Simulation summary

[LAK on r2SCAN geometries] melt-quenched amorphous InGaZnO4 (quench rate 270 K/ps), In atom (neighbours O at 2.09, 2.15, 2.18, 2.36, 2.36 and 2.41 Å; nearest metal Zn at 2.93 Å; 5.06 Å from the defect) at an O vacancy holding one H (charge 0; as H on metal; the missing O was bonded to 1 In, 1 Ga and 2 Zn; nearest metals Ga at 1.8 Å, Zn at 2.1 Å, In at 2.4 Å, Zn at 2.6 Å and Ga at 2.6 Å) (remark: a learned potential made the glass; this form is never the stable one in HSE06): s-orbital spin population in the atom's PAW sphere = 0.001 electrons, p contribution to the atom's net spin in its projector augmented-wave (PAW) sphere = 0.001 electrons, d-orbital spin population in the atom's PAW sphere = 0.000 electrons
[HSE06 on r2SCAN geometries] In-Ga-Zn oxide (amorphous, 3:1:1 metal atomic ratio), In atom (neighbours O at 2.12, 2.18, 2.19, 2.23, 2.25 and 2.30 Å; nearest metal Zn at 3.10 Å; 4.81 Å from the defect) at an O vacancy (charge +1; the missing O was bonded to 1 In and 3 Zn; nearest metals In at 2.1 Å, Zn at 2.2 Å, Zn at 2.5 Å, Zn at 2.7 Å and Zn at 3.3 Å) (remark: a learned potential made the glass; it may ionize in a larger cell; this form is never the stable one in HSE06): s-orbital spin population in the atom's PAW sphere = 0.006 electrons, p contribution to the atom's net spin in its projector augmented-wave (PAW) sphere = 0.001 electrons, d-orbital spin population in the atom's PAW sphere = 0.000 electrons
[r²SCAN] In-Ga-Zn oxide (amorphous, 5:1:6 metal atomic ratio), Zn atom (neighbours O at 1.99, 1.99, 2.00 and 2.05 Å; H at 1.96 Å; nearest metal Ga at 2.77 Å; 1.96 Å from the defect) at an O vacancy holding two H (charge +1; as two H on metals; the missing O was bonded to 4 Zn; nearest metals Zn at 1.8 Å, Zn at 1.9 Å, Zn at 1.9 Å, Zn at 2.1 Å and Ga at 3.5 Å) (remark: a learned potential made the glass; the structure isn't a minimum in HSE06; this form is never the stable one in HSE06): s-orbital spin population in the atom's PAW sphere = -0.002 electrons, p contribution to the atom's net spin in its projector augmented-wave (PAW) sphere = 0.002 electrons, d-orbital spin population in the atom's PAW sphere = 0.023 electrons
[r²SCAN] amorphous In-Ga-Zn oxide (In:Ga:Zn = 2:3:1), In atom (neighbours O at 2.07, 2.09, 2.14, 2.15 and 2.46 Å; nearest metal In at 3.27 Å; 4.1 Å from the defect) at an O vacancy holding one H (charge 0; as H on metal; the missing O was bonded to 2 Ga and 1 Zn; nearest metals Zn at 2.1 Å, In at 2.1 Å, In at 2.5 Å, Ga at 3.2 Å and Ga at 3.6 Å) (remark: a learned potential made the glass; this form is never the stable one in HSE06): s-orbital spin population in the atom's PAW sphere = 0.003 electrons, p contribution to the atom's net spin in its projector augmented-wave (PAW) sphere = 0.000 electrons, d-orbital spin population in the atom's PAW sphere = 0.000 electrons
[r²SCAN] amorphous indium gallium oxide with an atomic In:Ga ratio of 2:1, Ga atom (neighbours O at 1.82, 1.84, 1.84 and 1.88 Å; nearest metal In at 3.05 Å; 4.82 Å from the defect) at an O vacancy (charge +1; the missing O was bonded to 2 In and 2 Ga; nearest metals Ga at 1.8 Å, Ga at 1.9 Å, In at 2.6 Å, In at 2.9 Å and Ga at 3.4 Å) (remark: a learned potential made the glass; this form is never the stable one in HSE06): s-orbital spin population in the atom's PAW sphere = 0.004 electrons, p contribution to the atom's net spin in its projector augmented-wave (PAW) sphere = 0.005 electrons, d-orbital spin population in the atom's PAW sphere = 0.001 electrons
[HSE06 on r2SCAN geometries] amorphous indium gallium oxide with an atomic In:Ga ratio of 1:5, Ga atom (neighbours O at 1.82, 1.86, 1.99 and 2.03 Å; nearest metal Ga at 2.81 Å; 1.82 Å from the defect) at an O vacancy (charge +1; the missing O was bonded to 3 Ga; nearest metals Ga at 1.6 Å, Ga at 1.8 Å, Ga at 2.1 Å, Ga at 3.2 Å and Ga at 3.9 Å) (remark: a learned potential made the glass; this form is never the stable one in HSE06): s-orbital spin population in the atom's PAW sphere = 0.035 electrons, p contribution to the atom's net spin in its projector augmented-wave (PAW) sphere = 0.052 electrons, d-orbital spin population in the atom's PAW sphere = 0.015 electrons
[r²SCAN] amorphous In-Ga-Zn oxide (In:Ga:Zn = 3:1:2), Zn atom (neighbours O at 1.92, 1.97, 2.00 and 2.05 Å; H at 1.73 Å; nearest metal In at 2.93 Å; 1.73 Å from the defect) at interstitial H (charge 0; as H on metal; nearest metals Zn at 1.7 Å, In at 1.9 Å, In at 2.8 Å, Zn at 2.9 Å and Zn at 3.0 Å) (remark: a learned potential made the glass; the structure isn't a minimum in HSE06; this form is never the stable one in HSE06): s-orbital spin population in the atom's PAW sphere = -0.012 electrons, p contribution to the atom's net spin in its projector augmented-wave (PAW) sphere = -0.009 electrons, d-orbital spin population in the atom's PAW sphere = 0.086 electrons
[LAK on r2SCAN geometries] amorphous In-Zn oxide (In:Zn = 1:5), O atom (neighbours Zn at 1.92 Å (which has 4 O), Zn at 1.99 Å (4 O), Zn at 2.01 Å (4 O), In at 2.21 Å (5 O); 2.47 Å from the defect) at interstitial H (charge 0; as H on metal; nearest metals Zn at 1.7 Å, Zn at 1.8 Å, Zn at 2.9 Å, Zn at 3.2 Å and Zn at 3.2 Å) (remark: a learned potential made the glass; this form is never the stable one in HSE06): s-orbital spin population in the atom's PAW sphere = 0.004 electrons, p contribution to the atom's net spin in its projector augmented-wave (PAW) sphere = 0.087 electrons
[r²SCAN] In-Ga-Zn oxide (amorphous, 1:2:1 metal atomic ratio), In atom (neighbours O at 2.08, 2.20, 2.23 and 2.31 Å; nearest metal Ga at 2.91 Å; 1.47 Å from the defect) with the most spin in its sphere at an O vacancy holding one H (charge 0; as H on metal; the missing O was bonded to 1 In and 2 Ga; nearest metals In at 1.5 Å, Ga at 1.8 Å, Zn at 2.3 Å, Ga at 2.8 Å and Zn at 3.7 Å) (remark: a learned potential made the glass; this form is never the stable one in HSE06): s-orbital spin population in the atom's PAW sphere = 0.098 electrons, p contribution to the atom's net spin in its projector augmented-wave (PAW) sphere = 0.074 electrons, d-orbital spin population in the atom's PAW sphere = 0.007 electrons
[HSE06 on r2SCAN geometries] In-Ga-Zn oxide (amorphous, 4:1:1 metal atomic ratio), Zn atom (neighbours O at 1.91, 1.94, 2.05 and 2.08 Å; H at 1.99 Å; nearest metal In at 2.99 Å; 1.99 Å from the defect) at interstitial H (charge 0; as H on metal; nearest metals Zn at 2.0 Å, In at 2.2 Å, Zn at 2.6 Å, In at 2.8 Å and In at 3.1 Å) (remark: a learned potential made the glass; the structure isn't a minimum in HSE06; this form is never the stable one in HSE06): s-orbital spin population in the atom's PAW sphere = -0.010 electrons, p contribution to the atom's net spin in its projector augmented-wave (PAW) sphere = -0.005 electrons, d-orbital spin population in the atom's PAW sphere = 0.028 electrons
[r²SCAN] amorphous indium gallium oxide with an atomic In:Ga ratio of 1:2, In atom (neighbours O at 2.10, 2.13, 2.15, 2.15 and 2.23 Å; nearest metal Ga at 3.18 Å; 3.82 Å from the defect) at an O vacancy holding one H (charge 0; as H on metal; the missing O was bonded to 3 In and 1 Ga; nearest metals Ga at 1.8 Å, In at 2.2 Å, In at 2.4 Å, In at 2.8 Å and Ga at 3.0 Å) (remark: a learned potential made the glass; this form is never the stable one in HSE06): s-orbital spin population in the atom's PAW sphere = 0.003 electrons, p contribution to the atom's net spin in its projector augmented-wave (PAW) sphere = 0.002 electrons, d-orbital spin population in the atom's PAW sphere = 0.001 electrons
[r²SCAN] amorphous indium zinc oxide with an atomic In:Zn ratio of 5:1, O atom (neighbours Zn at 1.88 Å (which has 4 O), Zn at 1.97 Å (4 O), In at 2.06 Å (4 O); H at 2.29 Å; 2.29 Å from the defect) with the most spin in its sphere at interstitial H (charge 0; as H on metal; nearest metals Zn at 1.7 Å, In at 2.1 Å, In at 3.0 Å, In at 3.1 Å and In at 3.2 Å) (remark: a learned potential made the glass; the structure isn't a minimum in HSE06; this form is never the stable one in HSE06): s-orbital spin population in the atom's PAW sphere = 0.006 electrons, p contribution to the atom's net spin in its projector augmented-wave (PAW) sphere = 0.270 electrons
[r²SCAN] amorphous Ga-Zn oxide (Ga:Zn = 1:1), Ga atom (neighbours O at 1.86, 1.91 and 2.07 Å; nearest metal Zn at 3.17 Å; 1.57 Å from the defect) with the most spin in its sphere at an O vacancy (charge +1; the missing O was bonded to 2 Ga and 1 Zn; nearest metals Ga at 1.6 Å, Zn at 2.6 Å, Ga at 2.7 Å, Ga at 3.1 Å and Zn at 3.2 Å) (remark: a learned potential made the glass; this form is never the stable one in HSE06): s-orbital spin population in the atom's PAW sphere = 0.210 electrons, p contribution to the atom's net spin in its projector augmented-wave (PAW) sphere = 0.118 electrons, d-orbital spin population in the atom's PAW sphere = 0.000 electrons
[HSE06 on r2SCAN geometries] In-Ga-Zn oxide (amorphous, 4:2:3 metal atomic ratio), In atom (neighbours O at 2.10, 2.11, 2.18, 2.21 and 2.32 Å; nearest metal In at 3.09 Å; 2.02 Å from the defect) at an O vacancy (charge +1; the missing O was bonded to 2 In and 1 Ga; nearest metals Ga at 1.7 Å, In at 2.0 Å, In at 2.1 Å, In at 3.1 Å and Ga at 3.2 Å) (remark: a learned potential made the glass; this form is never the stable one in HSE06): s-orbital spin population in the atom's PAW sphere = 0.024 electrons, p contribution to the atom's net spin in its projector augmented-wave (PAW) sphere = 0.026 electrons, d-orbital spin population in the atom's PAW sphere = 0.010 electrons
[HSE06 on r2SCAN geometries] In-Ga-Zn oxide (amorphous, 2:1:3 metal atomic ratio), Zn atom (neighbours O at 1.90, 1.92 and 1.94 Å; nearest metal In at 2.64 Å; 3.81 Å from the defect) at an O vacancy (charge +1; the missing O was bonded to 3 In and 1 Zn; nearest metals In at 2.3 Å, In at 2.4 Å, Zn at 2.5 Å, In at 2.8 Å and Ga at 3.0 Å) (remark: a learned potential made the glass; this form is never the stable one in HSE06): s-orbital spin population in the atom's PAW sphere = 0.008 electrons, p contribution to the atom's net spin in its projector augmented-wave (PAW) sphere = 0.036 electrons, d-orbital spin population in the atom's PAW sphere = 0.030 electrons
[LAK on r2SCAN geometries] In-Ga-Zn oxide (amorphous, 1:1:2 metal atomic ratio), Zn atom (neighbours O at 1.84, 1.85 and 2.01 Å; nearest metal In at 2.95 Å; 2.48 Å from the defect) at an O vacancy (charge +1; the missing O was bonded to 1 In, 1 Ga and 2 Zn; nearest metals In at 1.6 Å, Zn at 2.3 Å, Zn at 2.5 Å, Ga at 2.7 Å and Zn at 3.5 Å) (remark: a learned potential made the glass; this form is never the stable one in HSE06): s-orbital spin population in the atom's PAW sphere = -0.007 electrons, p contribution to the atom's net spin in its projector augmented-wave (PAW) sphere = 0.010 electrons, d-orbital spin population in the atom's PAW sphere = 0.027 electrons